{"compound": "α-cristobalite SiO2(101) with 4.9 single silanols per nm²", "system": "C atom (bonded to 3 H and C; one of 4 alike) of intact adsorbed Hf(OEt)4, coverage 0.61 per nm²", "method": "PBEsol ΔSCF on r2SCAN+rVV10 geometries", "remark": "not checked against measurements; at best metastable, as a reacted form is lower", "core-level C 1s binding-energy shift (relative to C bonded to 3 H and C in gaseous Hf(OEt)4) [eV]": -0.28}
{"compound": "hydroxyl-covered (0001) face of alpha-Al2O3 bearing 15.3 bridged OH groups per square nanometre", "system": "C atom (bonded to 2 H, C and Al; one of 3 alike) of intact adsorbed Al(iBu)3, coverage = 0.73/nm2", "method": "r2SCAN ΔSCF on r2SCAN+rVV10 geometries", "remark": "not checked against measurements", "core-level C 1s binding-energy shift (relative to C bonded to 2 H, C and Al in gaseous Al(iBu)3) [eV]": -1.65, "initial-state part of the C 1s shift (relative to C bonded to 2 H, C and Al in gaseous Al(iBu)3) [eV]": -0.81, "final-state (screening) part of the C 1s shift (relative to C bonded to 2 H, C and Al in gaseous Al(iBu)3) [eV]": -0.84}
{"compound": "bare monoclinic HfO2(001)", "system": "C atom (bonded to 3 H and Si; one of 3 alike) of intact adsorbed SiHMe3, coverage 0.95 per nm²", "method": "HSE06 ΔSCF on r2SCAN+rVV10 geometries", "remark": "not checked against measurements; the surface is metastable, as it has a lower form; at best metastable, as a reacted form is lower", "core-level C 1s binding-energy shift (relative to C bonded to 3 H and Si in gaseous SiHMe3) [eV]": 0.02}